First-principles data

At the DFT (PBEsol) level, diffusion of the pair of substitutional Si and a vacancy on Ti sites along the Σ5 (310)[001] symmetric tilt grain boundary in rock-salt TiN (remark: not checked against measurements) shows a segregation energy from the same defect in bulk TiN (negative if bound) of -0.87 eV.